Simulation summary

compound & space group & case & experimental value & functional & result \\
\hline
rhombohedral scandium indium aluminum selenide ScInAl2Se6 & R3 & - & - & PBEsol & elastic stiffness constant C13 49.54 GPa; elastic stiffness constant C33 116.1 GPa; elastic stiffness constant C44 30.09 GPa; Poisson's ratio ν_H in the Hill approximation 0.317; longitudinal wave velocity of the polycrystalline aggregate 4.718 km s⁻¹; shear sound speed (polycrystalline) 2.440 km s⁻¹ \\
InAl3O6 & R-3 & - & - & PBEsol & elastic stiffness constant C13 72.66 GPa; elastic stiffness constant C33 302.6 GPa; elastic stiffness constant C44 74.28 GPa; Poisson's ratio ν_H in the Hill approximation 0.255; longitudinal wave velocity of the polycrystalline aggregate 8.228 km s⁻¹; shear sound speed (polycrystalline) 4.719 km s⁻¹ \\
HfAlC2 & P4/mmm & - & - & PBE & elastic stiffness constant C13 109.5 GPa; elastic stiffness constant C33 344.1 GPa; elastic stiffness constant C44 82.00 GPa; Poisson's ratio ν_H in the Hill approximation 0.272; longitudinal wave velocity of the polycrystalline aggregate 6.435 km s⁻¹; shear sound speed (polycrystalline) 3.599 km s⁻¹ \\
Sc2O2Se & I4/mmm & - & - & LDA & elastic stiffness constant C13 47.47 GPa; elastic stiffness constant C33 200.8 GPa; elastic stiffness constant C44 11.17 GPa; Poisson's ratio ν_H in the Hill approximation 0.339 \\
trigonal LiBS2 & P3m1 & - & - & LDA & elastic stiffness constant C13 24.09 GPa; elastic stiffness constant C33 135.0 GPa; elastic stiffness constant C44 11.96 GPa; Poisson's ratio ν_H in the Hill approximation 0.353; longitudinal wave velocity of the polycrystalline aggregate 6.424 km s⁻¹; shear sound speed (polycrystalline) 3.063 km s⁻¹ \\
CaMg2N2 & P-3m1 & - & - & r²SCAN+D4 & elastic stiffness constant C13 56.49 GPa; elastic stiffness constant C33 189.5 GPa; elastic stiffness constant C44 98.20 GPa; Poisson's ratio ν_H in the Hill approximation 0.201; longitudinal wave velocity of the polycrystalline aggregate 8.662 km s⁻¹; shear sound speed (polycrystalline) 5.297 km s⁻¹ \\
tetragonal La2PN & P4/mmm & in the Y2PN lattice & - & PBE & elastic stiffness constant C13 80.13 GPa; elastic stiffness constant C33 363.9 GPa; elastic stiffness constant C44 30.51 GPa; Poisson's ratio ν_H in the Hill approximation 0.347; longitudinal wave velocity of the polycrystalline aggregate 5.957 km s⁻¹; shear sound speed (polycrystalline) 2.885 km s⁻¹ \\
hexagonal ordered InSe0.5S0.5 & P6_3mc & - & - & PBE+D3(BJ) & elastic stiffness constant C13 12.92 GPa; elastic stiffness constant C33 37.06 GPa; elastic stiffness constant C44 8.76 GPa \\
tetragonal ordered Hf0.5Ti0.5N & P4/mmm & - & - & PBEsol & elastic stiffness constant C13 118.7 GPa; elastic stiffness constant C33 630.8 GPa; elastic stiffness constant C44 141.0 GPa; Poisson's ratio ν_H in the Hill approximation 0.240; longitudinal wave velocity of the polycrystalline aggregate 7.216 km s⁻¹; shear sound speed (polycrystalline) 4.221 km s⁻¹ \\
trigonal yttrium aluminum nitride YAlN2 & P3m1 & - & - & PBEsol & elastic stiffness constant C13 113.8 GPa; elastic stiffness constant C33 206.0 GPa; elastic stiffness constant C44 34.95 GPa; Poisson's ratio ν_H in the Hill approximation 0.360; longitudinal wave velocity of the polycrystalline aggregate 6.778 km s⁻¹; shear sound speed (polycrystalline) 3.165 km s⁻¹ \\
PbHgSeTe & R3m & - & - & PBEsol & elastic stiffness constant C13 40.26 GPa; elastic stiffness constant C33 66.55 GPa; elastic stiffness constant C44 13.10 GPa; Poisson's ratio ν_H in the Hill approximation 0.394; longitudinal wave velocity of the polycrystalline aggregate 2.681 km s⁻¹; shear sound speed (polycrystalline) 1.121 km s⁻¹ \\
tetragonal Cs3BrI2 & P4/mmm & - & - & PBEsol & elastic stiffness constant C13 7.14 GPa; elastic stiffness constant C33 27.00 GPa; elastic stiffness constant C44 6.91 GPa \\
SnSiO4 & P-421m & on the lattice of SnGeO4 & - & PBEsol & elastic stiffness constant C13 108.5 GPa; elastic stiffness constant C33 407.8 GPa; elastic stiffness constant C44 96.49 GPa; Poisson's ratio ν_H in the Hill approximation 0.205; longitudinal wave velocity of the polycrystalline aggregate 7.116 km s⁻¹; shear sound speed (polycrystalline) 4.336 km s⁻¹ \\
chalcopyrite LiGaSe2 & - & - & - & PBEsol & elastic stiffness constant C13 34.19 GPa; elastic stiffness constant C33 52.86 GPa; elastic stiffness constant C44 26.37 GPa; Poisson's ratio ν_H in the Hill approximation 0.308; longitudinal wave velocity of the polycrystalline aggregate 3.810 km s⁻¹; shear sound speed (polycrystalline) 2.005 km s⁻¹ \\
bct Sn & I4/mmm & - & Sn (I41/amd): Poisson's ratio = 0.33 (293 K, annealed), longitudinal speed of sound = 3.32 km/s (298 K), transverse speed of sound = 1594 m/s (293 K) & r²SCAN & elastic stiffness constant C13 49.04 GPa; elastic stiffness constant C33 65.86 GPa; elastic stiffness constant C44 9.65 GPa; Poisson's ratio ν_H in the Hill approximation 0.401; longitudinal wave velocity of the polycrystalline aggregate 2.991 km s⁻¹; shear sound speed (polycrystalline) 1.214 km s⁻¹ \\
PdPtSe2 & P-3m1 & - & - & PBEsol & elastic stiffness constant C13 112.7 GPa; elastic stiffness constant C33 201.8 GPa; elastic stiffness constant C44 5.27 GPa; Poisson's ratio ν_H in the Hill approximation 0.465; longitudinal wave velocity of the polycrystalline aggregate 3.782 km s⁻¹; shear sound speed (polycrystalline) 0.965 km s⁻¹ \\